First-principles data

As measured, AlP (zincblende, F-43m) has a static permittivity of 9.8. We ran PBE on wurtzite aluminum phosphide and found that its static dielectric constant is 10.5.
When AsCs₃I₉Sb [P3m1] is calculated with PBE, the formation energy is -1.01 eV per atom.